Simulation summary

In4GeS4 [#205] by HSE06 => theoretical smallest valence-to-conduction band separation at the same k-point 2.02 eV
NaAgGa2O4 [I-4] by HSE06 => theoretical smallest valence-to-conduction band separation at the same k-point 2.87 eV
ErHPo [#187] by HSE06 (remark: 4f levels left out) => theoretical smallest valence-to-conduction band separation at the same k-point 2.20 eV
gold(III) oxide [#43], no spin by r2SCAN0 => theoretical smallest valence-to-conduction band separation at the same k-point 3.97 eV, theoretical density 11.36 g cm⁻³ [experiment: Au2O3 (Fdd2): density = 10.61 g/cm³]
EuLu2O4 [Pnma] by HSE06 => theoretical smallest valence-to-conduction band separation at the same k-point 2.06 eV, theoretical band gap including spin-orbit coupling 1.90 eV
ordered Mg0.5Zn0.5Se [#31] by HSE06 => theoretical smallest valence-to-conduction band separation at the same k-point 2.89 eV, theoretical density 4.16 g cm⁻³, signed distance to the hull of all other phases (positive above) 12 meV/atom
stannite Cu2HgSiTe4 [#121] by HSE06 => theoretical smallest valence-to-conduction band separation at the same k-point 0.88 eV
BaZnO2 [P3121] by HSE06 => theoretical smallest valence-to-conduction band separation at the same k-point 3.96 eV
Li2Er2B2SeO10 [#14] by HSE06 (remark: 4f levels left out) => theoretical smallest valence-to-conduction band separation at the same k-point 4.56 eV
thorium tellurite [#14] by HSE06 => theoretical smallest valence-to-conduction band separation at the same k-point 5.06 eV, theoretical band gap including spin-orbit coupling 4.97 eV
BaSnS3 [#62] by HSE06 => theoretical smallest valence-to-conduction band separation at the same k-point 1.93 eV
SrZnSe2 [#115] by HSE06 => theoretical smallest valence-to-conduction band separation at the same k-point 2.37 eV, theoretical band gap including spin-orbit coupling 1.97 eV